Calculated properties

## Ba5 S1 Se4 [No. 71]
r2SCAN+rVV10 results
mean on site force constant (Ba): 69 N/m
mean on site force constant (Se): 61 N/m
mean on site force constant (S): 53 N/m

## N2 S1 Te2 Y4 [No. 12]
r2SCAN meta-GGA results
mean on site force constant (Y): 167 N/m
mean on site force constant (N): 188 N/m
mean on site force constant (Te): 88 N/m
mean on site force constant (S): 100 N/m

## Bi2 Cs2 Rb2 Zn1 [No. 166]
r2SCAN+rVV10 results
mean on site force constant (Cs): 20 N/m
mean on site force constant (Rb): 17 N/m
mean on site force constant (Zn): 87 N/m
mean on site force constant (Bi): 63 N/m

## F15 Fe1 Zr3 [No. 167]
r2SCAN+U results
mean on site force constant (Fe): 292 N/m
mean on site force constant (Zr): 418 N/m
mean on site force constant (F): 132 N/m

## Au4 Mn1 [No. 87]
r2SCAN meta-GGA results
mean on site force constant (Mn): 75 N/m
mean on site force constant (Au): 100 N/m

## SmRuSi [P4/nmm]
r2SCAN meta-GGA results
mean on site force constant (Sm): 90 N/m
mean on site force constant (Ru): 224 N/m
mean on site force constant (Si): 161 N/m

## O7 Re1 Sm3 [No. 38]
r2SCAN meta-GGA results
mean on site force constant (Sm): 213 N/m
mean on site force constant (Re): 577 N/m
mean on site force constant (O): 187 N/m

## Ca2 O4 Ti1 [No. 70]
r2SCAN meta-GGA results
mean on site force constant (Ca): 128 N/m
mean on site force constant (Ti): 598 N/m
mean on site force constant (O): 198 N/m

## Ag2 P2 Th1 [No. 164]
r2SCAN meta-GGA results
mean on site force constant (Th): 153 N/m
mean on site force constant (Ag): 49 N/m
mean on site force constant (P): 122 N/m

## Mg2 P2 Zn1 [No. 156]
r2SCAN meta-GGA results
mean on site force constant (Mg): 84 N/m
mean on site force constant (Zn): 79 N/m
mean on site force constant (P): 131 N/m

## Ba6 Br3 Ir1 P2 [No. 12]
r2SCAN+rVV10 results
mean on site force constant (Ba): 64 N/m
mean on site force constant (Ir): 44 N/m
mean on site force constant (P): 77 N/m
mean on site force constant (Br): 30 N/m

## AgPdO(PO4) [P-1]
r2SCAN meta-GGA results
mean on site force constant (Ag): 88 N/m
mean on site force constant (Pd): 461 N/m
mean on site force constant (P): 830 N/m
mean on site force constant (O): 283 N/m

## Li3 Nb1 O4 [No. 13]
r2SCAN meta-GGA results
mean on site force constant (Li): 54 N/m
mean on site force constant (Nb): 558 N/m
mean on site force constant (O): 209 N/m

## Hg2 Np1 O4 [No. 2]
r2SCAN+rVV10 results
mean on site force constant (Hg): 132 N/m
mean on site force constant (Np): 601 N/m
mean on site force constant (O): 148 N/m

## LuNiAl2 [Cmcm]
r2SCAN meta-GGA results
mean on site force constant (Lu): 122 N/m
mean on site force constant (Ni): 136 N/m
mean on site force constant (Al): 127 N/m

## RbK2TlI4 [P2/m]
r2SCAN+rVV10 results
mean on site force constant (Rb): 31 N/m
mean on site force constant (K): 26 N/m
mean on site force constant (Tl): 21 N/m
mean on site force constant (I): 27 N/m

## ε1-Cu₃Ge
r2SCAN meta-GGA results
mean on site force constant (Cu): 85 N/m
mean on site force constant (Ge): 111 N/m

## C₆H₁₄N₄ [No. 15]
r2SCAN+rVV10 results
mean on site force constant (C): 855 N/m
mean on site force constant (H): 224 N/m
mean on site force constant (N): 657 N/m

## Ca6 Mo1 O8 [No. 139]
r2SCAN+U results
mean on site force constant (Ca): 149 N/m
mean on site force constant (Mo): 411 N/m
mean on site force constant (O): 148 N/m

## Zn3P2S8 [P-4n2]
r2SCAN meta-GGA results
mean on site force constant (Zn): 104 N/m
mean on site force constant (P): 369 N/m
mean on site force constant (S): 166 N/m

## N2 Nd4 Se3 [No. 15]
r2SCAN meta-GGA results
mean on site force constant (Nd): 159 N/m
mean on site force constant (N): 175 N/m
mean on site force constant (Se): 82 N/m

## Co3 Cr4 La1 O12 [No. 204]
r2SCAN+U results
mean on site force constant (La): 201 N/m
mean on site force constant (Co): 317 N/m
mean on site force constant (Cr): 364 N/m
mean on site force constant (O): 228 N/m

## Au1 Ba2 Sb1 [No. 225]
r2SCAN+rVV10 results
mean on site force constant (Ba): 49 N/m
mean on site force constant (Au): 15 N/m
mean on site force constant (Sb): 64 N/m

## Ba3 O5 Si1 [No. 140]
r2SCAN meta-GGA results
mean on site force constant (Ba): 99 N/m
mean on site force constant (Si): 716 N/m
mean on site force constant (O): 197 N/m

## ZnInGaTe2Se2 [C2]
r2SCAN+rVV10 results
mean on site force constant (Zn): 88 N/m
mean on site force constant (In): 128 N/m
mean on site force constant (Ga): 142 N/m
mean on site force constant (Te): 117 N/m
mean on site force constant (Se): 118 N/m

## B2 F8 Zn1 [No. 15]
r2SCAN+rVV10 results
mean on site force constant (Zn): 175 N/m
mean on site force constant (B): 590 N/m
mean on site force constant (F): 235 N/m

## Bi4 Ca1 O9 [No. 13]
r2SCAN meta-GGA results
mean on site force constant (Ca): 112 N/m
mean on site force constant (Bi): 296 N/m
mean on site force constant (O): 151 N/m

## La2 O12 W3 [No. 15]
r2SCAN meta-GGA results
mean on site force constant (La): 175 N/m
mean on site force constant (W): 943 N/m
mean on site force constant (O): 261 N/m

## O2 Te1 [No. 5]
r2SCAN meta-GGA results
mean on site force constant (Te): 414 N/m
mean on site force constant (O): 211 N/m

## Cs1 In5 S8 [No. 12]
r2SCAN meta-GGA results
mean on site force constant (Cs): 26 N/m
mean on site force constant (In): 124 N/m
mean on site force constant (S): 109 N/m

## Na4 O4 Si1 [No. 2]
r2SCAN meta-GGA results
mean on site force constant (Na): 68 N/m
mean on site force constant (Si): 711 N/m
mean on site force constant (O): 246 N/m

## Zr3AlC [Cmcm]
r2SCAN meta-GGA results
mean on site force constant (Zr): 179 N/m
mean on site force constant (Al): 107 N/m
mean on site force constant (C): 182 N/m